## all-amorphous Hf₀.₅Zr₀.₅O₂-on-SiO₂ stack, interstitial H (charge +2; spin moment 1 μB; 5.0 Å into the amorphous Hf0.5Zr0.5O2 from the interface; nearest its centre are H at 0.0 Å, O at 1.0 Å and O at 2.1 Å) in a stack
PBEsol on HSE06 geometries results
remark: atoms' shifts narrowly missed their lab check; one small model of the interface
defect-induced O 1s BE shift in the initial-state approximation (one atom, 3.3 Å from the defect center): 0.24 eV
defect-induced Hf 4f BE shift in the initial-state approximation (one atom, 3.3 Å from the defect center): 0.32 eV
defect-induced O 1s BE shift in the initial-state approximation (one atom, 3.4 Å from the defect center): 0.31 eV
defect-induced Hf 4f BE shift in the initial-state approximation (one atom, 3.5 Å from the defect center): 0.19 eV

## 4H-SiC(0001)/Al₂O₃ interface structure, O vacancy (charge +2; 5.3 Å into the amorphous Al2O3 from the interface at the C face (000-1) of 4H-SiC; nearest its centre are Al at 2.0 Å, O at 2.2 Å and O at 2.5 Å) in a stack
PBEsol on HSE06 geometries results
remark: atoms' shifts narrowly missed their lab check; one small model of the interface; includes a wider rearrangement of the stack
defect-induced O 1s BE shift in the initial-state approximation (one atom, 2.7 Å from the defect center): 0.65 eV
defect-induced initial-state Al 2p binding-energy shift for one atom 2.9 Å from the defect center (lower-valued of 2 site types at that distance): 0.51 eV
initial-state Al 2p BE shift due to the defect for the atom with the higher of 2 distinct values 2.9 Å from its center: 1.32 eV
defect-induced O 1s BE shift in the initial-state approximation (one atom, 2.9 Å from the defect center): 0.35 eV
defect-induced initial-state O 1s binding-energy shift for one atom 3.1 Å from the defect center (lower-valued of 2 site types at that distance): 0.45 eV
initial-state O 1s BE shift due to the defect for the atom with the higher of 2 distinct values 3.1 Å from its center: 0.53 eV

## TiN(001)/m-HfO₂(010)/TiN(001) (+7.5 O/nm²), interstitial F (0.6 Å outside the electrode's outer plane; nearest its centre are F at 0.0 Å, Ti at 2.0 Å and Ti at 2.1 Å) in a stack
PBEsol on r2SCAN geometries results
remark: atoms' shifts narrowly missed their lab check; one small model of the interface; includes a wider rearrangement of the stack; atoms move off their sites
defect-induced O 1s BE shift in the initial-state approximation (one atom, 3.2 Å from the defect center): 0.14 eV
defect-induced N 1s BE shift in the initial-state approximation (one atom, 3.2 Å from the defect center): -0.10 eV
defect-induced O 1s BE shift in the initial-state approximation (one atom, 3.3 Å from the defect center): 0.25 eV
defect-induced N 1s BE shift in the initial-state approximation (one atom, 3.4 Å from the defect center): 0.13 eV

## all-amorphous SiO₂-on-InGaZnO₄ stack, O vacancy with added H (charge +1; 1.3 Å into the amorphous SiO2 from the interface; nearest its centre are H at 0.0 Å, O at 1.0 Å and O at 1.5 Å) in a stack
PBEsol on HSE06 geometries results
remark: atoms' shifts narrowly missed their lab check; one small model of the interface; includes a wider rearrangement of the stack; atoms move off their sites; the passivant doesn't stay bonded at the defect; a lower structure may be missing
defect-induced initial-state O 1s binding-energy shift for one atom 3.4 Å from the defect center (2nd highest value among 3 site types at that distance): 0.21 eV
defect-induced O 1s XPS binding energy shift in the initial-state approximation for the one atom of the highest-valued of 3 types located 3.4 Å from the center of the defect: 0.59 eV
defect-induced initial-state O 1s binding-energy shift for one atom 3.5 Å from the defect center (lower-valued of 2 site types at that distance): -0.18 eV
initial-state O 1s BE shift due to the defect for the atom with the higher of 2 distinct values 3.5 Å from its center: 0.23 eV

## amorphous HfO2 on amorphous Al2O3, interstitial H (charge +1; 1.9 Å into the amorphous HfO2 from the interface; nearest its centre are H at 0.0 Å, O at 1.0 Å and O at 1.9 Å) in a stack
PBEsol on HSE06 geometries results
remark: atoms' shifts narrowly missed their lab check; one small model of the interface; includes a wider rearrangement of the stack
defect-induced O 1s BE shift in the initial-state approximation (one atom, 1.0 Å from the defect center): 0.79 eV
defect-induced O 1s BE shift in the initial-state approximation (one atom, 1.9 Å from the defect center): 0.33 eV
defect-induced O 1s BE shift in the initial-state approximation (one atom, 2.5 Å from the defect center): -0.25 eV
defect-induced initial-state Hf 4f binding-energy shift for one atom 2.7 Å from the defect center (lower-valued of 2 site types at that distance): 0.17 eV
initial-state Hf 4f BE shift due to the defect for the atom with the higher of 2 distinct values 2.7 Å from its center: 0.48 eV
defect-induced initial-state O 1s binding-energy shift for one atom 2.8 Å from the defect center (lower-valued of 2 site types at that distance): -0.27 eV

## all-amorphous Al₂O₃-on-InGaZnO₄ stack, In on Al's site (charge 0; 5.1 Å into the amorphous Al2O3 from the interface; nearest its centre are In at 0.0 Å, O at 2.0 Å and O at 2.0 Å) in a stack
PBEsol on HSE06 geometries results
remark: atoms' shifts narrowly missed their lab check; one small model of the interface
defect-induced ΔE_B(O 1s) (initial state, one atom 2.0 Å from the defect center, 3rd highest of 3 distinct values there): 0.05 eV
defect-induced initial-state O 1s binding-energy shift for one atom 2.0 Å from the defect center (2nd highest value among 3 site types at that distance): 0.20 eV
defect-induced O 1s XPS binding energy shift in the initial-state approximation for the one atom of the highest-valued of 3 types located 2.0 Å from the center of the defect: 0.26 eV
defect-induced initial-state O 1s binding-energy shift for one atom 2.1 Å from the defect center (lower-valued of 2 site types at that distance): 0.37 eV
initial-state O 1s BE shift due to the defect for the atom with the higher of 2 distinct values 2.1 Å from its center: 0.75 eV
defect-induced Al 2p BE shift in the initial-state approximation (one atom, 2.8 Å from the defect center): 0.11 eV

## amorphous ZrO2 on amorphous Al2O3, O vacancy (charge 0; 5.7 Å into the amorphous ZrO2 from the interface; nearest its centre are Zr at 1.8 Å, Zr at 1.9 Å and Zr at 2.1 Å) in a stack
PBEsol on HSE06 geometries results
remark: atoms' shifts narrowly missed their lab check; one small model of the interface; includes a wider rearrangement of the stack
defect-induced O 1s BE shift in the initial-state approximation (one atom, 3.6 Å from the defect center): -0.14 eV
defect-induced initial-state O 1s binding-energy shift for one atom 3.7 Å from the defect center (lower-valued of 2 site types at that distance): -0.20 eV
initial-state O 1s BE shift due to the defect for the atom with the higher of 2 distinct values 3.7 Å from its center: 0.02 eV
defect-induced O 1s BE shift in the initial-state approximation (one atom, 3.8 Å from the defect center): 0.18 eV
defect-induced O 1s BE shift in the initial-state approximation (one atom, 3.9 Å from the defect center): -0.15 eV

## HfO₂/SiO₂ on Si₀.₇₅Ge₀.₂₅(001) pseudomorphically strained to Si, Si dangling bond (backed by one Ge, one O and one Si) with Sb in place of the Si (charge 0; 0.3 Å into the Si0.75Ge0.25 from the Si0.75Ge0.25/SiO2 interface at the channel's upper face; nearest its centre are Sb at 0.0 Å, O at 2.0 Å and Si at 2.6 Å) in a stack
PBEsol on HSE06 geometries results
remark: atoms' shifts narrowly missed their lab check; one small model of the interface; the alloy is an ordered stand-in
defect-induced O 1s BE shift in the initial-state approximation (one atom, 2.0 Å from the defect center): -0.46 eV
defect-induced Si 2p BE shift in the initial-state approximation (one atom, 2.6 Å from the defect center): 0.14 eV
defect-induced Ge 2p BE shift in the initial-state approximation (one atom, 2.6 Å from the defect center): 0.10 eV
defect-induced O 1s BE shift in the initial-state approximation (one atom, 3.0 Å from the defect center): 0.10 eV
defect-induced O 1s BE shift in the initial-state approximation (one atom, 3.2 Å from the defect center): 0.06 eV
defect-induced initial-state Si 2p binding-energy shift for one atom 3.5 Å from the defect center (lower-valued of 2 site types at that distance): -0.23 eV